Calculated properties

## β-Si3N4(0001) covered with NH2 (6.0 nm⁻²) and NH (6.0 nm⁻²), band of the Si-N stretch of NH2 bonded to Si (mixed with the motion of the slab's own bonds; 6 modes per cell) at the reacting site before the step N-H* + HfBr4 → N-HfBr3* + HBr, A_cell = 1.5 nm²
DFT (PBEsol) results
remark: such values missed their lab check in r2SCAN+rVV10
intensity-weighted band centre (harmonic): 823 cm^-1

## GaF3(01-12) with an extra GaF3 formula unit, ligand transfer F* + Si(CH3)4 → CH3* + SiF(CH3)3, which hands CH3 to the added Ga atom (originally bonded to 6 F), A = 2.01 nm² per surface cell
RPBE//r2SCAN+rVV10 results
remark: r2SCAN+rVV10 missed its lab check on barriers; a higher saddle may lie on the way; a surface atom is also pulled from its site; the barrier may be largely the molecule's release from another site; the product has a lower form; the saddle covers only part of the step; the saddle may be that of another motion
overall activation energy with desorption included, taken as the largest climb from any state to a later one: 1.07 eV

## gas-phase dissociation LaH(NEtMe)2⁺ → LaH(NEtMe) + NEtMe⁺ (rearranged)
ωB97M-V//ωB97X-D3(BJ) results
remark: not checked against measurements
ΔE_diss(0 K): 2.04 eV

## low quartz (SiO2), P_Si–Mg_Si complex, total spin moment of 1 μB in the +2 charge state and 0 μB in the +1 charge state
HSE06 hybrid DFT results
remark: it has rearranged away from the named sites
(2+/+) defect level above the top of the valence band: 0.63 eV
(2+/+) defect level below the bottom of the conduction band: 7.19 eV

## SiO2 on Si(001) (model 2), Si dangling bond (backed by three Si, a centre of the Pb family) near the interface, 1.1 Å into the Si from interface 1, total charge 0, reaction: Si-H → bare Si + H in a nearby bond
HSE06 + transition-state theory with a kT/h prefactor results
remark: one path at one site in one model; this method missed its lab check
log10 of the ZPE-corrected forward rate constant in s⁻¹ at 125 °C: -20.1
log10 of the ZPE-corrected forward rate constant in s⁻¹ at 400 °C: -6.4
decadic logarithm of the ZPVE-corrected rate constant of the reverse reaction in s⁻¹ at 125 °C: 4.9
decadic logarithm of the ZPVE-corrected rate constant of the reverse reaction in s⁻¹ at 400 °C: 8.4

## thermal CpCo(CO)2 + (CH3)3CNH2 ALD process for Co on the Co(0001) surface, doses: 10 Pa for 2 s then 100 Pa for 10 s, with 5 s purges
a mean-field microkinetic model on RPBE//rev-vdW-DF2 (worse than guessing on published processes) results
remark: this model missed its lab check; the model has no sink for the precursor's carbon, so any that stays limits growth; saturation is unsure, as dense layers rebuild the surface; no growth of Co, with solid C favoured; that may be false, as this functional puts deposition too far uphill
net number of Co atoms deposited per unit area per cycle at 100 °C: 0.0097 atoms/nm²
net number of Co atoms deposited per unit area per cycle at 200 °C: 0.011 atoms/nm²
net number of Co atoms deposited per unit area per cycle at 300 °C: 0.00 atoms/nm²

## In-Ga-O in the amorphous phase (In:Ga at. ratio 2:1), In atom (bonded to 6 O at 2.10 to 2.27 Å), melt-quench model no. 5, without defects
r2SCAN meta-GGA results
remark: such values missed their lab check, which had only other elements; a learned potential made the glass
QCC C_Q for In-115: 228 MHz
EFG tensor asymmetry: 0.08

## the reaction CHCHCHC* + O* → CCHCHC* + OH* on Ir(100)
harmonic transition-state theory on rev-vdW-DF2 results
remark: this method missed its lab check on barriers
log10(k_f/s⁻¹) at 200 °C, per site at unit coverages: 5.4
log10(k_f/s⁻¹) at 300 °C, per site at unit coverages: 6.7
log10(k_f/s⁻¹) at 400 °C, per site at unit coverages: 7.6
log10 of the reverse rate constant in s⁻¹ at 300 °C, per site at unit coverages: 4.5

## gas-phase dissociative electron attachment e⁻ + VO(OEt)3 → VO(OEt)2⁻ + OEt
B2GP-PLYP-D3(BJ)//ωB97X-D3(BJ) results
remark: not checked against measurements; a structure keeps a stray imaginary mode
thermodynamic threshold (T = 0 K): 3.24 eV

## 4H-SiC (space group P63mc, no. 186), Cu_Si, 4H phase, 1×10²⁰ cm⁻³ defects on Si h sites, charge state -2, 1 unpaired spin each, without free-carrier scattering, orientationally averaged
HSE06 (partly with r2SCAN force constants) + T-matrix and Boltzmann transport results
remark: the same calculation in r2SCAN missed its lab check on dopants that give free carriers; the defect's scattering is probably a little low; leaves out scattering by the defect's spin or reorientation; rough, as its electronic state depends on the k-points
relative reduction in κ_ph (300 K): 66 %
Δ(1/κ) at 300 K: 4.1 m K/kW

## amorphous gallium zinc oxide (2:1 Ga:Zn) with one O replaced by N, O site, pre-substitution d(O–Ga) = 1.94 Å, d(O–Zn) = 1.97 and 1.98 Å, d(O–Ga) = 2.13 Å, E_F at E_c, μ taken as ½E(N2) and ½E(O2)
HSE06 (relaxed in HSE06) results
remark: a learned potential made the glass; not checked against measurements, and a related check on crystals missed; one site in one model; includes a lasting rearrangement of the glass
defect formation energy E^f[X^q] for q = +1: 6.11 eV

## gaseous Ni(OH)(iPr-amd), name: (N,N'-diisopropylacetamidinato)(hydroxo)nickel
ωB97X-D3(BJ) results
zero-point energy: 7.036 eV

## Si (space group Fd-3m, no. 227), Cr dopant at an Si lattice site, 1/2⟨110⟩{001} Lomer edge dislocation,, Burgers vector 1/2⟨110⟩, line along ⟨110⟩, glide plane (001), core structure: 5/7 ring, one defect per 15.4 Å of line
HSE06 on r2SCAN geometries results
remark: the same calculation in r2SCAN missed its lab check; may be much too strong, as the cell's other dislocations add to the shear; the crystal between the cell's cores is strongly sheared
binding energy to the dislocation (positive = attractive) at a Fermi level 0.23 eV above the VBM: 0.89 eV
binding energy to the dislocation (positive = attractive) at a Fermi level 0.93 eV above the VBM: 1.54 eV

## wurtzite AlN (space group P63mc), Be on Al's site next to Ti on Al's site, in its lowest form at each charge
r2SCAN meta-GGA results
remark: not checked against measurements
(0/−) defect level above the top of the valence band: 3.72 eV
pressure dependence of the (0/-1) level above E_V, d(E_T − E_V)/dP: 13 meV/GPa
linear pressure coefficient of E_CBM − ε(0/-1): 29 meV/GPa

## amorphous indium gallium zinc oxide with an atomic ratio of In:Ga:Zn = 3:1:2, O atom (bonded to 2 In and 2 Zn; 2.91 Å from the defect) at an O vacancy holding one H (charge -1; as H on metal; the missing O was bonded to 1 In and 2 Zn; nearest metals Zn at 1.8 Å, Zn at 2.0 Å, In at 2.1 Å, In at 3.3 Å and Ga at 3.4 Å)
LAK on r2SCAN geometries results
remark: such values missed their lab check; a learned potential made the glass; it may ionize in a larger cell; metals trap two of the electrons, and in HSE06 such forms are almost never as stable as charge +1
¹⁷O quadrupole coupling constant (C_Q): 2.57 MHz

## CO2 on Ge(100)(2×1) with a single OH and a single H on each dimer, the OH groups aligned on one side of the row, intact molecule, surface coverage 0.78 nm^-2
r2SCAN+rVV10 results
total Bader charge summed over the adsorbate atoms, net of nuclear charge: -0.03 e
shift in the local vacuum level above the surface upon adsorption: 0.11 eV

## adsorbed Ni atom (Ni_ad) on free-standing monolayer 1T-SnS2
r2SCAN+rVV10 results
remark: the adatom has sunk in, nearly as a split interstitial; such values missed their lab check
(+/0) defect level above the top of the valence band: 0.88 eV
(+/0) defect level below the bottom of the conduction band: 1.08 eV
vacuum-referenced (+1/0) charge transition level: -6.24 eV

## In-Ga-O in the amorphous phase (In:Ga at. ratio 1:2), Ga atom (neighbours O at 1.81, 1.82, 1.84 and 1.92 Å; nearest metal Ga at 2.91 Å; 2.51 Å from the defect) at interstitial H (charge +1; as a hydroxyl; nearest metals Ga at 2.5 Å, In at 2.6 Å, Ga at 2.7 Å, Ga at 2.8 Å and In at 3.2 Å)
r2SCAN ΔSCF results
remark: not checked against measurements; a learned potential made the glass; without the cell's charged background, about 0.2 eV higher per unit of positive charge
Ga 2p BE shift vs. mean Ga BE of the defect-free film: 0.35 eV

## Hf-O bond breaking by H2SO4(aq) in HfO2 modeled as a Hf(OH)3-OHf(OH)3 cluster, 1 M preassembled etchant plus 3 more explicit water molecules, initial binding of the incoming ligand at the metal, not the lowest channel identified
r2SCAN-D4/SMD//B3LYP-D4 results
remark: this method missed its lab check; the metal has fewer neighbors than in many solids, so may react far more easily than its film; the metal may hold too few waters; ωB97M-V's barriers on metals are below measured ones; forms with a further bridge, which can be much lower, were left out
ΔG‡ at 25 °C (maximum rise in G from the reactants or any prior minimum): 54.6 kJ/mol

## Si0.5Ge0.5(100) (2×1), H-capped on every dimer atom, with 19.6 nm⁻² of extra O added, recoil ejection of SiO from the surface, kick along the outward normal to the group SiO as a whole with ligands that it shared with its neighbours, which has 2 Si-O, 1 Si-Ge and 1 O-Si bonds to the surface and whose Si lies 4.75 Å below the highest atom, 1.22 nm² cell at 0 K
r2SCAN+rVV10 on r2SCAN geometries results
remark: not checked against measurements
E_removal (neutral SiO to infinite separation, unrelaxed): 12.37 eV

## interstitial oxygen in amorphous InGaZnO4, at a site where it rests at charge 0 as a peroxide ion, with O bonded to Ga at 1.86 Å, Ga at 2.25 Å, and O bonded to Zn at 1.92 Å, Fermi level at the conduction band minimum, against ½O2
HISS results
remark: a learned potential made the glass; not checked against measurements, and a related check on crystals missed; one site in one model
defect formation energy E^f[X^q] for q = -2: -2.53 eV

## amorphous indium gallium zinc oxide with an atomic ratio of In:Ga:Zn = 2:3:1, In atom (with a share of the trapped electrons; neighbours O at 2.17, 2.21, 2.23 and 2.28 Å; nearest metal In at 2.85 Å; 1.71 Å from the defect) at an O vacancy (charge 0; the missing O was bonded to 3 In and 1 Ga; nearest metals In at 1.7 Å, In at 2.3 Å, Ga at 2.5 Å, Ga at 2.8 Å and In at 2.8 Å)
HSE06 on r2SCAN geometries results
remark: such values missed their lab check, which had only other elements; a learned potential made the glass
QCC C_Q for In-115: 293 MHz
EFG tensor asymmetry: 0.37

## monoclinic ZrO2 (space group P21/c, no. 14), Ga_Zr–Ga_Zr complex, lowest formation energy configuration for each q
HSE06 hybrid DFT results
remark: not checked against measurements
algebraically smallest eigenvalue of P_ij, the elastic dipole tensor, in the 0 charge state (positive if the crystal expands): -8.4 eV
intermediate eigenvalue of the elastic dipole tensor in charge state 0 (positive for lattice expansion): -5.5 eV
largest principal value of the elastic dipole tensor in charge state 0 (positive for lattice expansion): 3.8 eV

## the reaction SiBr2Cl* → SiBrCl* + Br* on Mo/Si-terminated tetragonal MoSi2(110)
r2SCAN+rVV10//rev-vdW-DF2 results
remark: the same calculation in rev-vdW-DF2 missed its lab check
activation energy from the adsorbed reactant: 0.18 eV

## aqueous oxidation of the Ge-Ge bond of Ge(OGeH3)(GeH3)2-GeH3 (a cluster model of germanium under its native oxide) by HO2⁻, 1 M etchant, +3 explicit H2O, multi-step oxidation
ωB97M-V/SMD//B3LYP-D4 results
remark: this method missed its lab check
ΔG_RC relative to isolated reactants (T = 25 °C): 15.1 kJ/mol
Gibbs free energy change for forming the intermediate adduct from the separated reactants at 25 °C: 12.8 kJ/mol
TS2 free energy at 25 °C referenced to infinitely separated reactants (Ge-O bond making, Ge-Ge and O-O bond breaking): 80.0 kJ/mol
ΔG of the product complex vs. separated reactants (25 °C): -344.4 kJ/mol

## amorphous In-Ga-Zn oxide (In:Ga:Zn = 1:1:4), Zn atom (with a share of the trapped electrons; neighbours O at 1.96, 1.99 and 2.04 Å; nearest metal Zn at 2.48 Å; 2.11 Å from the defect) at an O vacancy with one H 3.8 Å away (charge -1; as H on metal; the missing O was bonded to 1 In, 1 Ga and 2 Zn; the metals nearest to the vacant site are Zn at 1.6 Å, In at 1.6 Å, Zn at 2.1 Å, Zn at 2.4 Å and Ga at 2.9 Å)
r2SCAN meta-GGA results
remark: not checked against measurements; a learned potential made the glass; it may ionize in a larger cell; metals trap two of the electrons, and in HSE06 such forms are almost never as stable as charge +1; without the cell's charged background, about 0.2 eV higher per unit of positive charge; with the core hole its sign may differ
Zn 1s binding energy shift in the initial-state approximation, relative to the Zn mean in the pristine film: 0.64 eV
Zn 1s BE shift (initial state only, same atom, defective minus pristine): 0.82 eV

## In-Zn-O in the amorphous phase (In:Zn at. ratio 1:3), Zn atom (bonded to 3 O; to 4 O without the defect; 1.77 Å from the defect) at an O vacancy with one H 4.1 Å away (charge -1; as H on metal; the missing O was bonded to 1 In and 3 Zn; the metals nearest to the vacant site are In at 1.4 Å, Zn at 1.8 Å, Zn at 2.1 Å, Zn at 2.7 Å and Zn at 3.3 Å)
HSE06 on r2SCAN geometries results
remark: such values missed their lab check; a learned potential made the glass; it may ionize in a larger cell; metals trap two of the electrons, and in HSE06 such forms are almost never as stable as charge +1; the sign means little, as η is near 1
⁶⁷Zn quadrupolar coupling constant C_Q: -15.2 MHz

## ruthenium(0001) carrying a quarter monolayer of oxygen in hcp hollows, (2×2), band of the antisymmetric C-H stretch of CH3 bonded to Si (6 modes per cell) at the reacting site after the step SiMe3(NMe2) → SiMe3* + NMe2*, A_cell = 1.0 nm²
DFT (PBEsol) results
remark: the product may have lower forms
average bond length for the stretching mode: 1.104 Å

## BF3 on clean Cu(100), intact molecule, surface coverage 0.99 nm^-2
r2SCAN+rVV10 results
surface deformation energy: 0.00 eV
ΔE_def of the adsorbate: 0.01 eV
interaction term of the adsorption energy, with adsorbate and surface in their deformed geometries: -0.30 eV
nonlocal correlation contribution to the adsorption energy (dispersion): -0.16 eV
change in zero-point energy upon adsorption: 0.00 eV
top harmonic vibrational wavenumber of the adsorbate: 1431 cm^-1

## Ta(CH3)3Cl2 adsorbed on a silicon-terminated TaSi2(10-12) slab precovered with 17.7 tantalum atoms per nm², lateral cell area: 1.53 nm²
rev-vdW-DF2 results
remark: this method missed its lab check on clean surfaces; the surface itself rearranges; it may split as it lands; the layer has a lower arrangement that the search missed
ΔE_ads (negative for stable adsorption): -5.17 eV
change in adsorbate binding energy from the clean surface (positive = weakened, negative = strengthened): -3.92 eV

## bare Cu2O(111), O atom (bonded to H and C; donating an H bond to O) of intact adsorbed acetic acid, coverage 0.81 per nm²
r2SCAN+rVV10 results
remark: another termination may be more stable; the surface is metastable, as it has a lower form; includes a rearrangement of the slab
O-H bond distance: 1.05 Å
O-C bond distance: 1.29 Å
donated H-bond length (H···O): 1.44 Å
Δz above the uppermost heavy atom of the adsorbate-free surface: 2.2 Å

## β-Ga2O3 (space group C2/m, no. 12), Sr_Ga, charge +2, spin 3/2, on the Ga site with 6 O at a mean 2.00 Å, about Cs symmetry, nucleus: Ga with 4 O at 1.81 to 1.87 Å, 3.89 Å from the atom with the most spin, mean of 2 alike
HSE06 hybrid DFT results
remark: a lower, rearranged state exists; a state with opposed spins is lower; the ground state is unsure; the isotropic part lacks core polarization
A_iso(⁶⁹Ga): -18.4 MHz
Ga-69 dipolar hyperfine constant A_dip (A∥ = A_iso + 2A_dip): -0.28 MHz